Computed values

At the the study of a defect in DD-RSH-CAM (with r2SCAN's lattice and size correction) level, a Mg_Sc center in YScS₃ in Pnma shows an EC − ED (DD-RSH-CAM) of 2.75 eV, a defect acceptor ionization energy EA − EV from DD-RSH-CAM of 0.34 eV and a DD-RSH-CAM depth of the defect's deepest level from the nearer band edge of 0.34 eV.
At the HSE06 level, Tl3YO6 in Ia-3 shows a V/N of 14.8 Å^3/atom.
At the HSE06 level, Rb17Na6InAl8F48 in Fm-3m shows a bandgap calculated with spin–orbit coupling (SOC) of 4.92 eV.
According to r2SCAN, a (110) slab of BaReO₃ in Pm3̄m (remark: may be polar) has a γ_surf of 1.80 J/m2.